Simulation summary

DFT (r2SCAN) run on amorphous In-Ga-Zn-O (In:Ga:Zn = 2:1:3), Zn atom (bonded to 4 O; 3.93 Å from the defect) at an O vacancy (charge +2; the missing O was bonded to 1 In, 1 Ga and 2 Zn; nearest metals Zn at 2.1 Å, Zn at 2.2 Å, In at 2.4 Å, Ga at 2.5 Å and In at 3.0 Å) (remark: such values missed their lab check; a learned potential made the glass; the sign means little, as η is near 1) finished: electric quadrupole interaction constant C_Q(⁶⁷Zn) = -8.7 MHz, η (EFG) = 0.98
r2SCAN+rVV10 run on single Sc atom on suspended single-layer 1T-PtSe2 with one V_Se in the top face, landing site when arriving from above finished: Bader partial charge of scandium = 1.63 e, Hirshfeld magnetic moment of Sc = 0.13 μB, total magnetisation = 1 μB, r_min(Sc–Pt) = 2.49 Å
r2SCAN-D4//ωB97X-D3(BJ) run on electron-impact polar dissociation of CdF gas to F⁻ + Cd⁺ (remark: not checked against measurements) finished: thermochemical threshold at 0 K = 8.30 eV
detailed balance with unit sticking on optB88-vdW//rev-vdW-DF2 run on SiCl3N(CH3)2(ads) on Si-terminated WSi2(112), tetragonal phase (remark: the same calculation in rev-vdW-DF2 missed its lab check on binding energies) finished: log10(k_des/s⁻¹) at 200 °C = 8.1, log10(k_des/s⁻¹) at 300 °C = 9.9, log10(k_des/s⁻¹) at 400 °C = 11.1
r2SCAN+rVV10 run on polar o-phase (Pca21) HfO2 (111) film with 5 layers of metal ions and vacuum on both sides, polar axis along c, each face with 1 extra O in peroxide form per 45 Å² surface cell (remark: not checked against measurements; includes the effect of the field from its faces' net charge) finished: surface excess energy per unit area relative to the parent crystal and gaseous O2 at 0 K, averaged over both sides = 1.792 J m⁻², excess energy over the bulk monoclinic (P21/c) polymorph and free O2 molecules at 0 K = 547.2 meV per cation, energy change on O2 uptake by the bare film to form peroxide, per oxygen atom added (negative if favored) = 0.081 eV
r2SCAN+rVV10 run on shorted metal-ferroelectric-metal structure of Pca2_1 Hf0.5Zr0.5O2(001) with Ir(110) as top and bottom electrodes, 8 cation planes thick, ordered alloy, fcc Ir strained to fit the film, abrupt single-domain model, polarization counted from cubic fluorite, polarized from bottom to top, with one O vacancy in the outermost layer at the top interface, one per 79 Å², neutral cell, planes counted from the interface that the polarization points away from (remark: not checked against measurements) finished: average atoms-in-molecules (AIM) charge per cation in cation layer 1 = 2.60 e, average atoms-in-molecules (AIM) charge per cation in cation layer 2 = 2.67 e, average atoms-in-molecules (AIM) charge per cation in cation layer 3 = 2.67 e, average atoms-in-molecules (AIM) charge per cation in cation layer 4 = 2.67 e, average atoms-in-molecules (AIM) charge per cation in cation layer 5 = 2.67 e, average atoms-in-molecules (AIM) charge per cation in cation layer 6 = 2.67 e
DFT (PBEsol) run on Rh(111) (A1)/RuSi(110) (CsCl prototype) heterojunction, ordered bottom → top, 15:8 lateral supercell, strained ≤1.1%, close-packed directions in parallel (remark: the same calculation in r2SCAN missed its lab check; an idealized interface) finished: work of adhesion between bottom Rh and top RuSi = 4.24 J m⁻²
RPBE//rev-vdW-DF2 run on Zn(C2H5)2F* dissociation to Zn(C2H5)2* + F* at the (110) surface of molybdenum (remark: this method puts whole depositions too far uphill; a bond is so stretched that an adsorbate may be little more than its pieces) finished: ΔEr (each adsorbed species calculated separately) = -0.39 eV
PBEsol on HSE06 geometries run on 4H-carborundum, Al-H pair (Al_{Si}–H_{i}), 4H polytype, charge -1, spin 1/2, on the quasi-cubic site of Si, about Cs symmetry, nucleus: Si with 4 C at 1.88 to 1.89 Å, 3.98 Å from the atom with the most spin (remark: this charge is never the stable one) finished: integrated spin magnetization in the atom's Voronoi volume = 0.016 electrons
optB88-vdW//rev-vdW-DF2 run on AlCpI adsorbed on Al/Co-terminated CoAl(110) (remark: the same calculation in rev-vdW-DF2 missed its lab check) finished: reaction energy to form it from solid aluminum and gaseous CH4, HI and H2 = 1.90 eV
hybrid DFT (HSE06) run on disilicon dinitride oxide [Cmc21], B-vacancy pair (B_{Si}–V_{N}), charge -1, spin 1/2, about C1 symmetry, nucleus: Si with 1 O at 1.68 Å, 2 N at 1.81 to 1.83 Å and 1 Si at 2.48 Å, 2.92 Å from the atom with the most spin (remark: this charge is never the stable one; the isotropic part lacks core polarization) finished: isotropic hyperfine interaction with the ²⁹Si nucleus = -155 MHz, anisotropic HF interaction constant b for ²⁹Si (defined by A∥ = a + 2b) = -20.7 MHz
r2SCAN-D4/SMD//B3LYP-D4 run on Sn silicate Sn-O bond cleavage by H3PO4 (Sn(OH)3-OSi(OH)3 cluster, water as solvent), extra explicit waters: 3, etchant: 1 M, path: new group binds to the metal first (remark: this method missed its lab check; the vibrations don't confirm a saddle; the metal has fewer neighbors than in many solids, so may react far more easily than its film; the metal may hold too few waters; ωB97M-V's barriers on metals are below measured ones; forms with a further bridge, which can be much lower, were left out) finished: largest free energy barrier at 25 °C measured from the reactants or any preceding minimum = 53.9 kJ mol⁻¹, decadic logarithm of the Eyring–Polanyi rate per bond in s⁻¹ at 25 °C with etchant at 1 mol dm⁻³ = 3.3